Simulation summary

compound  symmetry  system  functional  remark  isotropic ¹⁷⁷Hf hyperfine coupling a [MHz]  axial ¹⁷⁷Hf hyperfine coupling b (A∥ = a + 2b) [MHz]
polar orthorhombic hafnia  Pca21  substitutional In impurity at the Hf site, charge 0, spin 1/2, about C1 symmetry, nucleus: Hf with 7 O at 2.04 to 2.22 Å, 2.04 Å from the atom with the most spin  HSE  a lower, rearranged state exists; the electron may be partly the host's own; the isotropic part lacks core polarization  -24.9  0.69